## In4Al4Se3S5 in Pm
LDA results
remark: doubtful: it includes the strain energy of another functional's geometry
ΔE_mix vs. Pnma InAlS2 and Pnma InAlSe2: 12.58 meV per atom